DFT results

With LDA, we obtain for Fe3 S4 Ti2 (Cm) (remark: doubtful: it includes the strain energy of another functional's geometry) an energy of mixing from Ti5S4 and Fe5S4 in the I4/m structure of -28.47 meV/atom.